[r²SCAN-D4/SMD//B3LYP-D4] aqueous SiH2(GeH3)-OH + HF + H3O⁺ reaction (Si–O cleavage, SiGe cluster model), microsolvated by 3 additional H2O, c(preassociated etchant) = 1 mol/L, associative path (remark: this method missed its lab check; no saddle was found, so a constrained structure stands in for it): Gibbs free energy of TS2 (Si–O bond cleavage) relative to the separated reactants at 25 °C = 20.4 kJ/mol